Simulation summary

amorphous Ga-Zn-O with Ga:Zn = 2:1, O atom (bonded to 2 Ga and 1 Zn at 1.84 to 1.94 Å), defect-free, melt-quenched sample 3; r2SCAN (remark: such values missed their lab check; a learned potential made the glass); nuclear quadrupole coupling constant C_Q of ¹⁷O: 6.14 MHz; asymmetry parameter of the nuclear quadrupole interaction: 0.11
rutile GeO2 [#136], Ge vacancy (V_Ge), overall spin moment 1 μB when the defect charge is -3, 0 μB when it is -4; DD-r2SCAN + one-dimensional multiphonon theory with HSE06 coupling (remark: the carrier changes its orbital on the way; from an extrapolated curve; other routes probably dominate; such values missed their lab check badly, and real capture can be far faster); direct MPE hole capture cross section at 300 K (initial charge -4): 7.1e-16 cm²